HSE06-D3(BJ)//r2SCAN+rVV10 run on (101) face of α-cristobalite (SiO2) bearing 4.9 single silanols (≡Si–OH) per square nanometre, reaction Mg-O-H* + GaMe3 → Mg-O-GaMe2* + CH4 (next cycle's ligand exchange; following O-H* + MgCp2 → O-Mg(C5H5)* + CpH and then O-Mg(C5H5)* + H2O → O-Mg(OH)* + CpH; the grafted Mg is bonded to two O and one OH of the surface), calculated in a cell of 1.63 square nanometers (remark: the starting surface has a lower form) finished: calculated gap of the thin slab with its surface states (before the step) = 6.67 eV, highest occupied level of the slab (before the step, relative to vacuum) = -8.13 eV, lowest unoccupied level of the slab (before the step, relative to vacuum) = -1.46 eV, calculated gap of the thin slab with its surface states (at the transition state) = 5.17 eV, calculated gap of the thin slab with its surface states (after the step, with any gaseous product gone) = 5.56 eV, highest occupied level of the slab (after the step, with any gaseous product gone, relative to vacuum) = -6.97 eV
r2SCAN+rVV10 run on a-Si3N4 with 4.3 NH2/nm² and 4.3 NH/nm², etch step (*N)2Si(OH)2 + H2O(g) → (*N)Si(OH)3 + *NH (H2O breaking the Si-N back bond, with a neighbouring group of the surface as the proton's relay; once the site has reacted with 1 H2O), cleavage of the 1.75 Å bond of the Si initially coordinated by O at 1.63 and 1.66 Å and N at 1.75 and 1.79 Å, cell area 1.16 nm² (remark: one patch of a glass that a learned potential made; one site of one small amorphous model; the surface is metastable, as it has a lower form) finished: calculated gap of the thin slab with its surface states (before the step) = 3.94 eV
HSE06-D3(BJ)//r2SCAN+rVV10 run on Ge(110) with a single hydrogen atom chemisorbed on each first-layer germanium atom, etch step (*Ge)(*GeH)2GeH → the surface without it + GeH2(g) (GeH2 leaving, with its neighbour's H), computational cell spanning 1.36 nm² in the surface plane (remark: its k-points omit Γ, so the gap may be too wide) finished: calculated gap of the thin slab with its surface states (before the step) = 2.47 eV, highest occupied level of the slab (before the step, relative to vacuum) = -5.13 eV, lowest unoccupied level of the slab (before the step, relative to vacuum) = -2.66 eV